Calculated properties

crystal; method; remark; energy of dissociation at 0 K [eV]
NH2⁻ loss from IrCl2(NH2)⁻ to form IrCl2 in the gas phase; ωB97M-V//ωB97X-D3(BJ); not checked against measurements; 4.35